Calculations on AlMe3 adsorbed on bare Si0.5Ge0.5(100), with buckled dimers (p(2×2)) (coverage 0.82 per nm², reacted: split into AlC2H6 (on Ge and Si) and CH3 (on Si), 1 Al-C bond opened) with RPBE-D3//r2SCAN+rVV10 (remark: the same calculation in r2SCAN+rVV10 missed its lab check; one random arrangement of the alloy) yield a reactive adsorption energy (against half a free Al2Me6 molecule) of -1.36 eV.